DFT results

With DFT-r2SCAN, we obtain for an O atom (bonded to 2 In and 2 Ga; 2.70 Å from the defect) at interstitial H (charge -1; as a hydroxyl; nearest metals Ga at 2.5 Å, Zn at 2.6 Å, Zn at 2.7 Å, In at 2.7 Å and Zn at 2.8 Å) in amorphous InGaZnO4 generated with a cooling rate of 270 K/ps (remark: not checked against measurements; a learned potential made the glass; it may ionize in a larger cell; metals trap two of the electrons, and in HSE06 such forms are almost never as stable as charge +1; includes a lasting rearrangement of the glass; without the cell's charged background, about 0.2 eV higher per unit of positive charge; with the core hole its sign may differ) an O 1s binding energy shift without final-state effects, relative to the O average in the defect-free film of -0.06 eV and an initial-state ΔBE(O 1s) vs. the same atom without the defect of 0.01 eV.
With PBEsol ΔSCF on r2SCAN geometries, we obtain for interstitial Rh in monoclinic HfO2 (P21/c) (charge +1, atom: Rh with 4 O at 2.04 Å and 2 Hf at 2.51 Å, part of the defect) (remark: such values missed their lab check, which had only other elements) a Rh 3d XPS chemical shift vs. Rh on the Hf site (q = -1) of -0.98 eV.